Calculated properties

silicon monoselenide [Cmc21], 2D sheet, layer count 3; rVV10; hole effective mass mh* harmonically averaged over directions: 1.383 m_0
K4InBrCl4 [Cm]; r2SCAN; hole effective mass mh* harmonically averaged over directions: 0.958 m_0; energy of mixing ΔE_mix (reference states: K4InBr5 and K4InCl5, both in space group I4/m): 3.788 meV per atom
ordered Sr0.5Ca1.5AuO2Cl [Pm]; PBEsol; hole effective mass mh* harmonically averaged over directions: 5.484 m_0; Voigt–Reuss–Hill shear modulus: 21.21 GPa; Hill-averaged Young's modulus: 57.03 GPa; maximum zone-centre vibrational frequency of the computational cell: 604.5 cm⁻¹; energy of mixing ΔE_mix (reference states: Ca2AuO2Cl and Sr2AuO2Cl, both in space group R-3m): 7.309 meV per atom; polycrystalline Poisson's ratio ν (Hill average): 0.345
Ag2SnS2Se [Cmc21]; r2SCAN (remark: doubtful); hole effective mass mh* harmonically averaged over directions: 0.236 m_0
Rb2GeClBr3 [Immm]; rSCAN; hole effective mass mh* harmonically averaged over directions: 0.173 m_0
PbZnSeTe [P3m1], 2D sheet, 1-layer; r2SCAN+D3(BJ); hole effective mass mh* harmonically averaged over directions: 0.195 m_0
Ge2O3 [R-3]; MVS; hole effective mass mh* harmonically averaged over directions: 0.656 m_0; median optical excitation energy: 8.639 eV
Li2BaSiTe4 [I-42m]; r2SCAN+SOC; hole effective mass mh* harmonically averaged over directions: 0.550 m_0